Compound & Space group & Functional & Formation energy [eV per atom] \\
\hline
Zr2NiSb & Amm2 & MACE-MPA-0 (machine-learned potential) & -0.58 \\
Ga$_3$AlNAs$_3$ & Pmm2 & r2SCAN & -0.33 \\